Compound & System & Functional & Remark & O 1s binding energy shift in the initial-state approximation, relative to the O mean in the pristine film [eV] & Change in the atom's initial-state O 1s binding energy on introducing the defect [eV] \\
\hline
a-InGaZnO$_4$ (low density, 4.75 g/cc) & O atom (bonded to 2 In and 2 Ga; 3.13 Å from the defect) at an O vacancy holding one H (charge -1; as H on metal; the missing O was bonded to 3 In; nearest metals In at 1.7 Å, In at 1.7 Å, In at 2.2 Å, Zn at 3.1 Å and Zn at 3.3 Å) & r2SCAN & not checked against measurements; a learned potential made the glass; it may ionize in a larger cell; metals trap two of the electrons, and in HSE06 such forms are almost never as stable as charge +1; without the cell's charged background, about 0.2 eV higher per unit of positive charge; with the core hole its sign may differ & -0.26 & 0.12 \\